Calculated properties

At the DFT (r2SCAN) level, a neutral antimony vacancy defect (Vac_Sb) (next to 8 Cs and 3 K) in Cs4 K1 Rb1 Sb2 [P-6m2, No. 187] (supercell size: 32 atoms) shows a mean outward NN displacement Δr around the defect of 0.177 Å and a greatest distance moved by any host atom of 0.274 Å.

At the hybrid DFT (HSE06) level, the (110) face of Ga6 La2 Ni1 [Fm-3m, No. 225] (film thickness 12.5 Å) (remark: doubtful: it includes the strain energy of another functional's geometry) shows a surface energy of 1.11 J/m2.

According to hybrid DFT (HSE06), Co3 Hg2 Zn1 Zr3 [Amm2, No. 38] (remark: doubtful) has an E_f of -0.26 eV per atom.

At the r²SCAN-L level, a neutral Hf-on-Ti antisite (site 2 of 2) in HfTi3Mo4C8 [P2/m] (32-atom cell) shows a N(E) within ~0.4 eV of E_F of 0.337 states/eV per atom.

At the r²SCAN+rVV10 level, the (010) face of Fe2 O7 P2 [C2/m, No. 12] (film thickness 4.0 Å) shows an EA of 3.76 eV.

According to PET-OMAD-S (machine-learned potential), Cd4 S3 Te3 Zn2 [Cm, No. 8] has a θ_D from elastic constants of 193.5 K.

At the PET-OMAD-S (machine-learned potential) level, Ge1 Te4 Zn2 [C2, No. 5] shows a cell volume per atom of 29.0 Å³ per atom.

According to hybrid DFT (HSE06), a neutral P-on-As antisite in Al3PAsSb [C222] (72-atom cell, from the pure elements) (remark: doubtful: it includes the strain energy of another functional's geometry) has a defect formation energy of -0.07 eV.

According to DFT (r2SCAN), an aluminum-for-cadmium substitution (Al_Cd) (next to 4 S) in Cd3 Pb3 S4 Se2 [Cm, No. 8] (1/9 substitution) has a substitutional energy of -0.53 eV.

At the hybrid DFT (HSE06) level, the (11-20) face of Ag2 Se1 Sr1 Te1 [P3m1, No. 156] (film thickness 6.8 Å) shows an EA of 2.95 eV.

According to DFT (PBEsol), a neutral oxygen vacancy defect (Vac_O) (site 2 of 5) in Ge1 Lu2 O7 Si1 [Cm, No. 8] (33 atoms per supercell, pure elements as reference) has a defect formation energy of 5.95 eV.

At the r²SCAN+SOC level, a neutral Cu-on-Pt antisite in Pt2CuGa [I4/mmm] (32-atom cell) shows a N(E) within ~0.4 eV of E_F of 0.253 states/eV per atom.

At the DFT (r2SCAN) level, a 2D sheet of Ge1 S3 Si1 [P2_1/c, No. 14] (1L) (remark: doubtful: it includes the strain energy of another functional's geometry) shows an E_f of -0.55 eV per atom.

According to DFT (r2SCAN), a neutral titanium antisite on the aluminum site (Ti_Al) in Al1 C2 Mo1 Ti2 [P6_3mc, No. 186] (supercell size: 48 atoms) has a mean outward NN displacement Δr around the defect of 0.017 Å and a greatest distance moved by any host atom of 0.043 Å.

At the WC level, RbMgSb [P4/nmm] (remark: doubtful) shows a harmonic mean of the directional hole effective masses of 0.503 m_0.

At the r²SCAN+D3(BJ)-ATM level, a molybdenum-for-tin substitution (Mo_Sn) in O3 Sn1 Sr1 [Imma, No. 74] (1/8 substitution) shows a net spin magnetization integrated over the cell of 2 Bohr magnetons.

At the evGW0@r²SCAN level, Ba substituting for Ca in CaF2 [Pnma] (6.25% Ba) shows a calculated widest band gap in the vicinity of the Fermi level of 11.42 eV and a calculated highest occupied to lowest unoccupied eigenvalue gap of 11.42 eV. Measurements on undoped CaF2 (Fm-3m) find a band gap of 12.0 eV (approximate value).

At the vdW-DF2 level, Ag1 Pt4 [R-3m, No. 166] shows a N(E) within ~0.4 eV of E_F of 1.213 states/eV per atom.

According to DFT (PBEsol), a neutral Mo vacancy in Nb3W3Mo2 [R-3m] (32-atom cell) (remark: doubtful: the average over energy may be far from the value at the Fermi level itself, and can even change the other way) has a N(E) within ~0.4 eV of E_F of 0.644 states/eV per atom.

At the MACE-MPA-0 (machine-learned potential) level, Fe substituting for Mn in Mn2Rh3Sb [P-3m1] (1 in 12) shows a substitutional energy of 0.63 eV.

According to BLYP, the (010) face of Ag2 Ga1 Sn1 Sr1 [Imm2, No. 44] (film thickness 9.0 Å) (remark: doubtful: it includes the strain energy of another functional's geometry) has a surface energy of 0.54 J/m2.

According to HSEsol, a tungsten-for-cobalt substitution (W_Co) (6-fold site) in Co7 Ge6 Hf4 [Im-3m, No. 229] (1/14 substitution) has a N(E) within ~0.4 eV of E_F of 0.274 states/eV per atom.

At the DFT (PBEsol) level, Co3 Fe3 Ni1 [I4mm, No. 107] shows a c13 of 168.0 GPa, a c33 of 293.3 GPa, a c44 of 114.2 GPa, a largest atomic spin magnetic moment of 2.516 Bohr magnetons, a Poisson's ratio ν_H in the Hill approximation of 0.334 and a polycrystalline longitudinal elastic wave velocity v_l of 5.922 km/s.

According to DFT (PBEsol), a neutral Ba-on-Mg antisite (14-fold site) in Ba3SrMg4 [P4/mmm] (32-atom cell) has a N(E) within ~0.4 eV of E_F of 0.996 states/eV per atom.